With ωB97M-V//ωB97X-D3(BJ), we obtain for gaseous Ga(OAc)2 (name: bis(acetato)gallium) a proportion of Ga 4s character in the vertically ionised molecular orbital of 40 %, a proportion of O 2p character in the vertically ionised molecular orbital of 25 %, a proportion of Ga 4p character in the vertically ionised molecular orbital of 24 %, a contribution from outside the free atoms' occupied shells to the orbital emptied by vertical ionisation of 6 % and a root-mean-square orbital radius r_rms of the electron removed by vertical ionization of 1.8 Å.

Calculations on gaseous GaCl(NH3) (name: amminechlorogallium) with ωB97M-V//ωB97X-D3(BJ) yield a proportion of Ga 4s character in the vertically ionised molecular orbital of 46 %, a proportion of Cl 3p character in the vertically ionised molecular orbital of 30 %, a proportion of Ga 4p character in the vertically ionised molecular orbital of 12 %, a proportion of N 2p character in the vertically ionised molecular orbital of 7 % and a root-mean-square orbital radius r_rms of the electron removed by vertical ionization of 2.0 Å.

Calculations on gaseous GaMe(NMe3) (name: methyl(trimethylamine)gallium) with ωB97M-V//ωB97X-D3(BJ) yield a proportion of Ga 4s character in the vertically ionised molecular orbital of 32 %, a proportion of Ga 4p character in the vertically ionised molecular orbital of 27 %, a proportion of C 2p character in the vertically ionised molecular orbital of 27 %, a contribution from outside the free atoms' occupied shells to the orbital emptied by vertical ionisation of 4 % and a root-mean-square orbital radius r_rms of the electron removed by vertical ionization of 1.9 Å.

Calculations on gaseous Ga(NCO) (name: (isocyanato)gallium) with ωB97M-V//ωB97X-D3(BJ) yield a proportion of Ga 4s character in the vertically ionised molecular orbital of 66 %, a proportion of Ga 4p character in the vertically ionised molecular orbital of 14 %, a proportion of N 2p character in the vertically ionised molecular orbital of 8 %, a proportion of N 2s character in the vertically ionised molecular orbital of 7 % and a root-mean-square orbital radius r_rms of the electron removed by vertical ionization of 1.5 Å.

Calculations on gaseous GaMe(OH) (name: hydroxo(methyl)gallium) with ωB97M-V//ωB97X-D3(BJ) yield a proportion of Ga 4s character in the vertically ionised molecular orbital of 32 %, a proportion of Ga 4p character in the vertically ionised molecular orbital of 28 %, a proportion of C 2p character in the vertically ionised molecular orbital of 16 %, a proportion of O 2p character in the vertically ionised molecular orbital of 11 %, a contribution from outside the free atoms' occupied shells to the orbital emptied by vertical ionisation of 8 % and a root-mean-square orbital radius r_rms of the electron removed by vertical ionization of 1.8 Å.

Calculations on gaseous Ga(NCO)2 (name: bis(isocyanato)gallium) with ωB97M-V//ωB97X-D3(BJ) yield a proportion of Ga 4s character in the vertically ionised molecular orbital of 41 %, a proportion of N 2p character in the vertically ionised molecular orbital of 20 %, a proportion of Ga 4p character in the vertically ionised molecular orbital of 19 %, a proportion of O 2p character in the vertically ionised molecular orbital of 8 %, a contribution from outside the free atoms' occupied shells to the orbital emptied by vertical ionisation of 5 % and a root-mean-square orbital radius r_rms of the electron removed by vertical ionization of 2.0 Å.